DFT results

Al4Se3SH4 (P1) by r2SCAN+D3(BJ) (remark: doubtful: the cell and its end members may not have kept one structure) => energy of mixing from AlSeH and AlSH in the P1 structure 3.477 meV/atom